DFT results

ScInS3 [P21/m], sheet, 1 layer; DFT-LDA; electron effective mass 0.65 m_e
Ni₁₅MnMg₈ [R-3m]; DFT-LDA (remark: doubtful); spin polarisation near the Fermi level 0.83 %
RuCu3Al4 [P4/mmm], neutral Cu-on-Ru antisite, 32-atom cell, from the pure elements; PET-OMAD-S (machine-learned potential); formation energy 1.0 eV
CuPd₇As₂ [I4/mmm], (1 0 0) surface, 7.9 Å film; r2SCAN meta-GGA; surface energy 1.2 J/m2